{"compound": "FeW3", "space_group": "Fm-3m", "method": "EAM (force field)", "softest optical mode frequency at q = 0 (negative if unstable) [cm-1]": 188.9}
{"compound": "tetragonal Ga₅AgMg₄", "space_group": "P4/mmm", "method": "PET-MAD-S 1.6 (machine-learned potential)", "softest optical mode frequency at q = 0 (negative if unstable) [cm-1]": 26.47}
{"compound": "triclinic Pb₇S₅Se₂", "space_group": "P1̄", "method": "SevenNet-l3i5 (machine-learned potential)", "softest optical mode frequency at q = 0 (negative if unstable) [cm-1]": 15.47}
{"compound": "orthorhombic NiCo₅Mn₆", "space_group": "Immm", "method": "SevenNet-0 (machine-learned potential)", "softest optical mode frequency at q = 0 (negative if unstable) [cm-1]": 23.19}
{"compound": "NiCuTe", "space_group": "F-43m", "method": "MACE-MPA-0 (machine-learned potential)", "softest optical mode frequency at q = 0 (negative if unstable) [cm-1]": 108.5}
{"compound": "orthorhombic Co₂Sc₇Se₂", "space_group": "Imm2", "method": "PBEsol", "softest optical mode frequency at q = 0 (negative if unstable) [cm-1]": 75.42}
{"compound": "trigonal Sn₂SrGe₂", "space_group": "P3̄m1", "method": "PET-MAD-S 1.6 (machine-learned potential)", "softest optical mode frequency at q = 0 (negative if unstable) [cm-1]": 66.19}
{"compound": "tetragonal NbTi₄CN₄", "space_group": "I4/mmm", "method": "PET-OMAD-S (machine-learned potential)", "softest optical mode frequency at q = 0 (negative if unstable) [cm-1]": 133.8}
{"compound": "tetragonal Ag₈Ge", "space_group": "I4/mmm", "method": "PET-OMat-S (machine-learned potential)", "softest optical mode frequency at q = 0 (negative if unstable) [cm-1]": 70.85}
{"compound": "orthorhombic Ga₅AgCa₆", "space_group": "Cmmm", "method": "MACE-MPA-0 (machine-learned potential)", "softest optical mode frequency at q = 0 (negative if unstable) [cm-1]": 40.87}
{"compound": "IrCoGe2", "space_group": "Fm-3m", "method": "PET-OMat-S (machine-learned potential)", "softest optical mode frequency at q = 0 (negative if unstable) [cm-1]": 126.0}
{"compound": "tetragonal Zn₂Cd₃Te₅", "space_group": "I4̄m2", "method": "bond-order (force field)", "softest optical mode frequency at q = 0 (negative if unstable) [cm-1]": 42.01}
{"compound": "tetragonal MoW₂Ta₃", "space_group": "P4/mmm", "method": "EAM (force field)", "softest optical mode frequency at q = 0 (negative if unstable) [cm-1]": 79.56}
{"compound": "tetragonal ZnAgHf", "space_group": "I4mm", "method": "PET-OMAD-S (machine-learned potential)", "softest optical mode frequency at q = 0 (negative if unstable) [cm-1]": 105.3}
{"compound": "tetragonal Hf₄CN₃", "space_group": "P4/mmm", "method": "SevenNet-0 (machine-learned potential)", "softest optical mode frequency at q = 0 (negative if unstable) [cm-1]": 69.35}
{"compound": "monoclinic TaInOBr₄", "space_group": "C2", "method": "rVV10", "softest optical mode frequency at q = 0 (negative if unstable) [cm-1]": 19.48}